First-principles data

Within r2SCAN-D4//ωB97X-D3(BJ), the formation of Cu(SiF₂I) from CuI and SiF₂ via gas-phase insertion (remark: the same calculation in ωB97M-V missed its lab check on transition metals' reaction enthalpies; a species has a lower, rearranged form) is found to have a H(products) − H(reactants) at 298 K of -146.4 kJ/mol.
the oxidative addition Pt(CH₃)₂(CO)(g) + CH₄(g) → PtH(CH₃)₃(CO)(g) was studied in CCSD(T)//ωB97X-D3(BJ) (remark: the same calculation in ωB97M-V missed its lab check on transition metals' reaction enthalpies; a species has a lower, rearranged form), where its H(products) − H(reactants) at 298 K equals 116.3 kJ/mol.
the gas-phase reaction SiH(CH₃)₃ + CH₃SH → SiH(CH₃)₂(SCH₃) + CH₄ was studied in CCSD(T)//ωB97X-D3(BJ), where its H(products) − H(reactants) at 298 K equals -63.0 kJ/mol.
Within PW6B95-D3(BJ)//ωB97X-D3(BJ), gas-phase ligand exchange between NbHF₄ and BH₃ to form NbH₂F₃ and BH₂F (remark: not checked against measurements) is found to have a H(products) − H(reactants) at 298 K of 19.0 kJ/mol.